Simulation summary

Fe2PtNiN (#123) by vdW-DF → electronic DOS in a window of about ±0.4 eV centered on the Fermi energy 0.815 states/eV per atom, spin polarization ratio near the Fermi energy -62.73 %, largest local magnetic moment (spin contribution) 2.701 μB
FePtCu2 (I-4m2), Pd substituting for Pt, 1 in 8 by DFT (PBEsol) → electronic DOS in a window of about ±0.4 eV centered on the Fermi energy 0.715 states/eV per atom, spin polarization ratio near the Fermi energy -57.40 %, total spin moment m_s of the cell 26.82 μB, largest local magnetic moment (spin contribution) 2.956 μB
Ca2PdAu (#123) by r²SCAN+D3(BJ)-ATM → electronic DOS in a window of about ±0.4 eV centered on the Fermi energy 0.422 states/eV per atom
HfMo11Ge4 (Cc), far pair by DFT (PBEsol) → electronic DOS in a window of about ±0.4 eV centered on the Fermi energy 0.475 states/eV per atom